At the r2SCAN level, Ba$_{3}$In$_{2}$O$_{9}$Te [Immm] shows an n-type DOS effective mass of 0.24 mₑ, an electron effective density of states (Nc) at 300 K of 2.9e+18 cm^-3, an energy separation to the next conduction band of 2.87 eV, a hole effective mass of 1.3 mₑ, a hole DOS mass m$_{dh}$ of 3.7 mₑ and a hole effective density of states (Nv) at 300 K of 1.8e+20 cm^-3.

At the r2SCAN level, FeNi$_{12}$Pt$_{3}$ [P4/mmm] shows a formation energy from the elements of -0.1 eV atom⁻¹.

According to HSE06, GeMg$_{2}$P$_{4}$Sn [I-4] has a computed band gap of 2.3 eV.

According to r2SCAN, PtTa$_{2}$V$_{3}$ [P6$_{3}$/mmc] has an ε″ (interband, 0.5 eV) of 84, an ε″ (interband, 0.75 eV) of 56, an ε″ (interband, 1 eV) of 48, an ε″ (interband, 1.25 eV) of 40, an ε″ (interband, 1.5 eV) of 34 and an ε″ (interband, 2 eV) of 30.

According to r2SCAN shifted to the HSE06 gap, Ba$_{2}$BiO$_{6}$Pd [C2/m] has a long-wavelength refractive index of 2.46, a high-frequency dielectric constant of 6.03, a n(589 nm) of 2.45, a birefringence Δn at long wavelengths of 0.511, a birefringence at 589 nm of 1.333 and a threshold energy for direct absorption of 1 per micrometer of 1.70 eV.

According to r2SCAN, FeIrZr$_{2}$ [Fm-3m] has a μ$_{0M}$ of 0.19 T and a spin polarization ratio at the Fermi level of 72 %.

According to HSE06, CsPS$_{4}$Zn [P2$_{1}$/m] has a computed band gap of 3.4 eV.

According to r2SCAN, Sc8GeTe4Se3 [R-3m] has a number of electrons in occupied 5s states per Te atom of 1.7, a centre of gravity of the occupied Te 5s states with respect to the Fermi energy of -12.56 eV, a number of electrons in occupied 5p states per Te atom of 4.7, a centre of gravity of the occupied Te 5p states with respect to the Fermi energy of -4.16 eV, a number of electrons in occupied 4p states per Se atom of 4.7 and a centre of gravity of the occupied Se 4p states with respect to the Fermi energy of -5.30 eV.

According to r2SCAN, In$_{2}$MgRh$_{3}$ [Cmmm] has a PDOS(E$_{F}$) of rhodium 4d orbitals per eV per atom of Rh of 0.37, a PDOS(E$_{F}$) of indium 5s orbitals per eV per atom of In of 0.015 and a PDOS(E$_{F}$) of indium 5p orbitals per eV per atom of In of 0.11.

At the r2SCAN shifted to the HSE06 gap level, Cs$_{2}$O$_{12}$Po$_{3}$Ti [R-3m] shows a long-wavelength refractive index of 2.27, a high-frequency dielectric constant of 5.16, a n(589 nm) of 2.72, a birefringence Δn at long wavelengths of 0.183, a birefringence at 589 nm of 0.230 and a threshold energy for direct absorption of 1 per micrometer of 2.07 eV.

According to r2SCAN+U, KO$_{4}$Rb$_{2}$U [C2/m] has a number of electrons in occupied 4p states per Rb atom of 5.9, a Rb 4p-band center vs. VBM (occupied states) of -11.42 eV, a number of electrons in occupied 3p states per K atom of 5.9, a K 3p-band center vs. VBM (occupied states) of -13.42 eV, a number of electrons in occupied 6d states per U atom of 1.6 and a U 6d-band center vs. VBM (occupied states) of -3.57 eV.

At the r2SCAN+U level, F$_{8}$Fe$_{2}$Hf [I-42m] shows a B/G ratio of 4.18, a longitudinal sound velocity v$_{L}$ of 5.34 km s⁻¹, a S-wave velocity V$_{S}$ of 2.27 km s⁻¹, an average sound speed v$_{avg}$ of 2.57 km s⁻¹, a Debye temp. of 336 K and a minimum lattice contribution to the thermal conductivity of 1.1 W/(m K).